Computed values

r2SCAN predicts that tetragonal Bi2TbO4Cl (space group P4/mmm) (at T = 600 K) has a frequency ω at which the normalized cumulative κ_L reaches 50% of 59 cm⁻¹ and a frequency ω at which the normalized cumulative κ_L reaches 90% of 325 cm⁻¹.